Simulation summary

Cu1 Hg3 O4 [P-4, no. 81], temperature: 300
functional: r2SCAN+U
remark: without scattering by spins
r2SCAN+U Boltzmann-transport lattice thermal conductivity κ_l along the highest-κ direction at 300 K: 2.10 W/mK
orientation-averaged κ_ph at 300 K with all elements monoisotopic (Boltzmann transport, r2SCAN with a Hubbard U correction): 1.64 W/mK
κ_ph,a (300 K, r2SCAN+U BTE): 2.10 W/mK
b-axis lattice thermal conductivity κ_l at T = 300 K from Boltzmann transport theory at the r²SCAN+U level: 2.10 W/mK
κ_ph ∥ c (300 K, BTE, r2SCAN with Hubbard U): 0.69 W/mK

Al2 Mo1 O6 Sc1 [R-3m, no. 166], temperature: 300, grain: 20
functional: r2SCAN+U
remark: without scattering by spins
r2SCAN+U Boltzmann-transport lattice thermal conductivity κ_l along the highest-κ direction at 300 K: 28.73 W/mK
orientation-averaged κ_ph at 300 K with all elements monoisotopic (Boltzmann transport, r2SCAN with a Hubbard U correction): 24.94 W/mK
κ_ph,a (300 K, r2SCAN+U BTE): 28.73 W/mK
b-axis lattice thermal conductivity κ_l at T = 300 K from Boltzmann transport theory at the r²SCAN+U level: 28.73 W/mK
κ_ph ∥ c (300 K, BTE, r2SCAN with Hubbard U): 16.22 W/mK